formula, space group, system, functional, result, measured
Ge2Ga2Se5, "P-3m1, No. 164", -, revTPSS, density of electronic states g(E) within roughly 0.2 eV on either side of the Fermi level 0.162 states/eV per atom, -
Sn2GeSiO8, "Cmmm, No. 65", +4.5% biaxial strain in the (001) plane, SCAN, calculated VBM–CBM gap 1.2 eV, -
CuAu-ordered Ga0.5Al0.5As, -, +3% uniaxial strain along [100], GW (G0W0 from PBE), calculated VBM–CBM gap 1.6 eV, -
face-centered cubic ruthenium, -, -, GGA-PBEsol, density of electronic states g(E) within roughly 0.2 eV on either side of the Fermi level 1.045 states/eV per atom; mean Fermi velocity ⟨v_F⟩ 6.956 10⁵ m/s; G_VRH 208.4 GPa; VRH Young's modulus 520.3 GPa; total energy relative to the hexagonal close-packed (A3) phase 113.0 meV/atom; polycrystalline Poisson's ratio ν (Hill average) 0.248, "Ru (P63/mmc): Young's modulus 430 GPa; Ru (hcp, P63/mmc): shear modulus 173 GPa (298 K, annealed), Poisson's ratio 0.25"
ordered W0.75Mo0.25O3, "Pmm2, No. 25", -1.5% uniaxial strain along [010], GGA-PBEsol, unit cell dimension a 5.343 Å; lattice constant b 10.44 Å; lattice parameter c 3.969 Å; density 6.293 g/cm3; mean distance to the closest neighbouring atom 1.814 Å; minimum first-shell coordination distance d_min of O 1.713 Å, -
Pt3Ni3GeSi2, "Pm, No. 6", -, LDA, calculated VBM–CBM gap 0.0 eV, -
Sc2InAlN4, Pmmm, -0.75% biaxial strain in the (001) plane, GGA-PBEsol, mean atomic volume 11 Å³/atom, -
Co2PtNiSi4, "Pm, No. 6", -1% biaxial strain in the (001) plane, MACE-MPA-0 (machine-learned potential), mean atomic volume 13 Å³/atom, -